According to rev-vdW-DF2, the band of the rock of CH3 bonded to O (6 modes per cell) at the reacting site after the step O-H* + Si(nPr)(OMe)3 → O-Si(OMe)3* + C3H8 on low-cristobalite SiO2(101) (single-silanol coverage: 4.9 nm⁻²) (cell area 1.6 nm²) (remark: such values missed their lab check in r2SCAN+rVV10; the product may have lower forms) has an intensity-weighted ⟨ν̃_harm⟩ of 1166 cm^-1.